| Crystal | Space group | Case | Functional | Remark | Result |
|---|---|---|---|---|---|
| MgAg₂MnO₄ (magnesium silver manganese oxide) | No. 10 | neutral manganese vacancy defect, 32-atom cell | r²SCAN | doubtful: the moment doesn't fit the electron count, so bands are partly filled on this k-mesh | total magnetic moment per cell 7.121 μ_B; maximum spin magnetic moment on a single atom 2.830 μ_B |
| Rb₂CoS₂ (rubidium cobalt sulfide) | No. 72 | - | HSE12 | not the ground state | theoretical largest spacing between adjacent energy levels near the Fermi level 3.524 eV; theoretical HOMO-LUMO energy gap ΔEHL 3.524 eV; maximum spin magnetic moment on a single atom 2.645 μ_B |